Computed values

In2Te4S (C2/m) / r2SCAN+D4 (remark: doubtful: it includes the strain energy of another functional's geometry) / enthalpy of formation -0.22 eV per atom
Sc8C2O (C2/m) / LDA (remark: doubtful: it includes the strain energy of another functional's geometry) / enthalpy of formation -0.84 eV per atom
Sr2Si2S3O3 (Fmmm) / SevenNet-l3i5 (machine-learned potential) / enthalpy of formation -1.53 eV per atom
Ag8Au2Sn2BiSb3 (Fmm2) / PBEsol / enthalpy of formation 0.05 eV per atom
Sr2Zn2BiAsF2 (Imma) / r2SCAN+D3(BJ) (remark: doubtful: it includes the strain energy of another functional's geometry) / enthalpy of formation -1.99 eV per atom
Ti6AlAs2 (P-62m) / HSE06 / enthalpy of formation -0.74 eV per atom
Y2Pt6Al (C2/m) / r2SCAN-L (remark: doubtful: it includes the strain energy of another functional's geometry) / enthalpy of formation -1.10 eV per atom
ordered LiAl0.25Ga0.75Se2 (I-4m2) / LDA (remark: doubtful: it includes the strain energy of another functional's geometry) / enthalpy of formation -0.91 eV per atom